At the MACE-MPA-0 (machine-learned potential) level, Fe3Zn [I4/mmm] (remark: doubtful: it relaxed to a cell whose proportions differ from the given one's by over 8%) shows a lowest Γ-point phonon frequency excluding acoustic modes (imaginary reported as negative) of 134.8 cm-1.
According to TASK, ZrW2AlC2 [P6_3/mmc] (lattice fixed to that of TiW2AlC2) has a DOS within ~0.4 eV of E_F of 0.379 states/eV per atom.
At the mBEEF level, InPF6 [R-3] shows an average volume per atom of 15 A^3/atom.
According to HSE06, Fe6PtPdMn2 [P4mm] has a DOS within ~0.2 eV of E_F of 0.416 states/eV per atom, a spin polarization ratio near the Fermi energy of -46.29 % and a largest single-site spin moment (m_max) of 3.966 μ_B.